Simulation summary

At the GGA-PBEsol level, La2Sc3LuO9 in P3m1 shows an E_f of -3.44 eV per atom.
At the PET-OMat-S (machine-learned potential) level, NiRhMnHf in F-43m, no. 216 shows an E_f of -0.42 eV per atom.
At the GGA-PBEsol level, BaSrCd4O6 in C2/m shows an E_f of -1.56 eV per atom.
According to GGA-PBEsol, Lu2SbBi in R-3m, no. 166 has an E_f of -0.89 eV per atom.
According to GGA-PBEsol, FeNi in Pm-3m, no. 221 has an E_f of 0.11 eV per atom.
According to LDA, PdAg2F3Br in Amm2, no. 38 (remark: doubtful: it includes the strain energy of another functional's geometry) has an E_f of -0.92 eV per atom.
At the optB88-vdW level, Pt5Co3 in Pmm2, no. 25 (remark: doubtful: it includes the strain energy of another functional's geometry) shows an E_f of 0.02 eV per atom.
According to r²SCAN, half-Heusler BiPtTb has an E_f of -1.19 eV per atom.
At the PET-OMat-S (machine-learned potential) level, LaPtPb2Si in I4mm shows an E_f of -0.45 eV per atom.
According to GGA-PBEsol, PdRuHf2P2 in Ama2, no. 40 has an E_f of -0.81 eV per atom.
According to r²SCAN, LaO2 in I41/amd, no. 141 (remark: doubtful: a missing or small moment may come from starting with too little spin, or none) has an E_f of -2.65 eV per atom.
At the MACE-MPA-0 (machine-learned potential) level, Hg2Au2Ca3Sb4 in P-3m1, no. 164 shows an E_f of -0.58 eV per atom.
According to WC, SnZnNa2Se4 in Fmm2, no. 42 (remark: doubtful: it includes the strain energy of another functional's geometry) has an E_f of -0.71 eV per atom.
At the PET-OMat-S (machine-learned potential) level, AuTlS2 in Cmcm, no. 63 shows an E_f of -0.19 eV per atom.
At the r²SCAN level, SnRb2BrI3 in I4mm, no. 107 shows an E_f of -1.37 eV per atom.
According to AM05, In3Cr4Hf in P4/mmm, no. 123 (remark: doubtful: it includes the strain energy of another functional's geometry) has an E_f of 0.36 eV per atom.
According to r2SCAN+D3(BJ), NbMoVS6 in Cm, no. 8 (remark: doubtful: it includes the strain energy of another functional's geometry) has an E_f of -1.13 eV per atom.
According to r²SCAN, Zn5SnS2Se4 in C2/m, no. 12 has an E_f of -0.55 eV per atom.
According to r²SCAN, Ti3Ga2 in P4/mbm has an E_f of -0.46 eV per atom.
According to GGA-PBEsol, Al3AuNb2 in R-3m, no. 166 has an E_f of -0.45 eV per atom.
At the GGA-PBEsol level, V5B6 in Cmmm shows an E_f of -0.89 eV per atom.
At the PET-OMat-S (machine-learned potential) level, Al5CoNbTi3 in P4mm, no. 99 shows an E_f of -0.42 eV per atom.
At the BEEF-vdW level, NiPtCo6 in C2/m, no. 12 (remark: doubtful: it includes the strain energy of another functional's geometry) shows an E_f of 0.01 eV per atom.
At the GGA-PBEsol level, NiPt2HfGe2 in P-4m2, no. 115 shows an E_f of -0.48 eV per atom.